First-principles data

GGA-PBEsol run on Cd2MgS2Te (I-4m2, no. 119) (remark: doubtful) finished: harmonic average of the effective mass of holes over crystal directions = 0.308 m0
LDA run on CdPb3Se3Te (R3m, no. 160) finished: harmonic average of the effective mass of holes over crystal directions = 0.399 m0
r²SCAN run on SrPb2O2I2 (C2/m, no. 12) finished: harmonic average of the effective mass of holes over crystal directions = 1.960 m0
r2SCAN+D4 run on Ra3BaO4 (Cmmm, no. 65) (remark: doubtful) finished: harmonic average of the effective mass of holes over crystal directions = 0.909 m0
WC run on Ca2LaNbO6 (I4/m, no. 87) (remark: doubtful) finished: harmonic average of the effective mass of holes over crystal directions = 1.637 m0
GGA-PBEsol run on Lu2InGaN4 (Amm2) (remark: doubtful) finished: harmonic average of the effective mass of holes over crystal directions = 1.162 m0
GGA-PBEsol run on Rb2PoI6 (I4/m, no. 87) (remark: doubtful) finished: harmonic average of the effective mass of holes over crystal directions = 1.030 m0
LDA run on Sc5AuS8 (F-43m, no. 216) finished: harmonic average of the effective mass of holes over crystal directions = 0.705 m0